First-principles data

Calculations on the etch step (*Si)3Si• + PF5(g) → (*Si)3SiF + PF4(g) (the dangling bond taking F from PF5) on H/Si(111) at a coverage of one H on every top-layer Si atom (1.15 nm² cell) with transition-state theory on rev-vdW-DF2//r²SCAN+rVV10 (remark: r2SCAN+rVV10 missed its lab check on barriers; semilocal DFT tends to lower or remove radicals' barriers) yield a log10 of the rate of crossing the barrier in s⁻¹ (from the gas at 1 Torr, per free site, 25 °C) of -3.5, a log10 of the rate of crossing the barrier in s⁻¹ (from the gas at 1 Torr, per free site, 250 °C) of -0.8, a log10 of the rate of crossing the barrier in s⁻¹ (from the gas at 1 Torr, per free site, 600 °C) of 0.8, a log10 of the rate constant of crossing the barrier in s⁻¹ (from the adsorbed state, 25 °C) of 4.2 and a log10 of the rate constant of crossing the barrier in s⁻¹ (from the adsorbed state, 250 °C) of 7.9.

Calculations on the etch step (*O)3SiF + HF(g) → (*O)2SiF2 + *OH (HF breaking the Si-O back bond) on amorphous SiO2 surface with 4.1 OH nm⁻² (at a site where one Si atom starts bonded to F at 1.58, O at 1.60, O at 1.61, O at 1.63 Å, 1.45 nm² cell) with transition-state theory on HSE06-D3(BJ)//r²SCAN+rVV10 (remark: r2SCAN+rVV10 missed its lab check on barriers; one patch of a glass that a learned potential made; one site of one small amorphous model; the reference surface relaxed to a lower form; the surface is metastable, as it has a lower form) yield a log10 of the rate of crossing the barrier in s⁻¹ (from the gas at 1 Torr, per free site, 25 °C) of -12.4, a log10 of the rate of crossing the barrier in s⁻¹ (from the gas at 1 Torr, per free site, 250 °C) of -6.1, a log10 of the rate of crossing the barrier in s⁻¹ (from the gas at 1 Torr, per free site, 600 °C) of -2.6, a log10 of the rate constant of crossing the barrier in s⁻¹ (from the adsorbed state, 25 °C) of -8.4, a log10 of the rate constant of crossing the barrier in s⁻¹ (from the adsorbed state, 250 °C) of 0.5 and a log10 of the rate constant of crossing the barrier in s⁻¹ (from the adsorbed state, 600 °C) of 5.2.